We ran r2SCAN on a neutral Cu vacancy in Ca4IrCu (C2/c) (24-atom cell) and found that its density of states within about 0.4 eV of the Fermi level is 0.550 states/eV per atom.

When hexagonal AlB8Ta3 (P6/mmm) is calculated with v2-sregTM (remark: doubtful: the average over energy may be far from the value at the Fermi level itself, and can even change the other way), the density of states within about 0.4 eV of the Fermi level is 0.238 states/eV per atom.